DFT results

formula	space group	system	functional	E$_{form}$ [eV/atom]	lab value
Pd$_{5}$GeSb	P4/mmm	-	r²SCAN+rVV10	-0.46	-
Na$_{3}$ErV$_{2}$O$_{8}$	P2$_{1}$/c	-	DFT-r2SCAN	-2.78	-
GdY$_{3}$Te$_{4}$I$_{4}$	Cmm2	-	DFT-r2SCAN	-1.67	-
KInS$_{2}$	P6$_{3}$/mmc	-	DFT-r2SCAN	-1.13	-
antifluorite Na2S	Fm-3m	-	r²SCAN+rVV10	-1.27	formation enthalpy = -372 kJ/mol (cubic, 298 K)
titanium nitride fluoride	Pmmn	-	optB86b-vdW	-2.37	-
Ba$_{4}$Pd	P2/m	-	DFT-r2SCAN	-0.30	-
Hf$_{4}$BN$_{2}$	R-3m	-	DFT-PBEsol	-1.27	-
NbCoB$_{3}$	Cmcm	spin-restricted	DFT-r2SCAN	-0.57	-
Bi$_{3}$OSe$_{3}$	P6$_{3}$/m	-	r²SCAN+rVV10	-0.54	-
LaNi12B6	Cmc21	-	DFT-r2SCAN	-0.41	-
Zr$_{3}$Te$_{2}$S$_{4}$	P-3m1	-	r²SCAN+rVV10	-1.52	-